DFT results

1. calcium disilicide (R3̄m, no. 166), Cl at an interstitial site adjacent to a Ca vacancy: PBEsol (remark: not checked against measurements) formation energy above that of the most favorable Cl site, at the Ca-rich extreme where the formation energy of a native defect falls to zero 2.68 eV, formation energy above that of the most favorable Cl site, at the Si-rich extreme where the formation energy of a native defect falls to zero 0.00 eV, defect formation energy relative to the lowest-energy Cl site, with chemical potentials halfway between their extremes 0.58 eV